compound & space group & functional & volume per atom [A^3/atom] \\
\hline
PtGaSi & F-43m & r2SCAN meta-GGA & 16.6 \\